DFT results

Q: What does transition-state theory on r²SCAN+rVV10 give for the reaction [C2H3O2]* + Hf(NEtMe)4 → NEtMe* + [C2H3O2]Hf(NEtMe)3 (Hf(NEtMe)4 = tetrakis(ethylmethylamido)hafnium) at a full inhibitor layer of acetic acid (bound by AcOH + OH* → C2H3O2* + H2O; 3.4 per nm²) on a-SiO₂ (4.1 OH/nm²) (1.45 nm² supercell, gas pressure 10 Pa) (remark: not checked against measurements; an unconfirmed saddle; one patch of a glass that a learned potential made; the slab has a lower form; with estimated vibrations)?
A: The log10 of the net rate per site in s⁻¹, ignoring competing reactions (150 °C) is -6.4, the log10 of the net rate per site in s⁻¹, ignoring competing reactions (250 °C) is -6.7 and the log10 of the net rate per site in s⁻¹, ignoring competing reactions (350 °C) is -6.9.

Q: What does transition-state theory on rev-vdW-DF2//r²SCAN+rVV10 give for the reaction [C6H4N3]* + Mo(CO)6 → [C6H4N3]Mo(CO)5* + CO at a full inhibitor layer of benzotriazole (bound by benzotriazole + NH2* → C6H4N3* + NH3; 3.4 per nm²) on amorphous Si3N4 with 4.3 NH2 and 4.3 NH per nm² (1.16 nm² cell, gas at 10 Pa) (remark: not checked against measurements; its edge-sharing tetrahedra may be unusually reactive; one patch of a glass that a learned potential made; other bonds change too; the slab has a lower form; with estimated vibrations)?
A: The log10 of the net rate per site in s⁻¹, ignoring competing reactions (150 °C) is -16.7, the log10 of the net rate per site in s⁻¹, ignoring competing reactions (250 °C) is -13.5 and the log10 of the net rate per site in s⁻¹, ignoring competing reactions (350 °C) is -11.4.